Simulation summary

| Formula | Space group | Theory | Calculated band-gap energy (incl. SOC) [eV] | Calculated density [g/cc] | E_compound − E_competing phases [meV/atom] |
|---|---|---|---|---|---|
| Be8Sn8BiAs12P3 | C2 | r2SCANh | 1.02 | 5.22 | 31 |